HfSeTe [P3m1]; rVV10 (remark: doubtful: it includes the strain energy of another functional's geometry); formation energy: -1.00 eV per atom
Mo₂Mn₂Ni₄P₃ [Pmmn]; PBE; formation energy: -0.45 eV per atom